{"formula": "zinc-blende InP", "sg": "F-43m", "case": "+2.4% biaxial strain in the (110) plane, other dimensions held", "experiment": "unstrained InP (sphalerite, F-43m): band gap = 1.35 eV (at Γ)", "xc": "hybrid DFT (HSE06)", "calculated band gap [eV]": 0.70}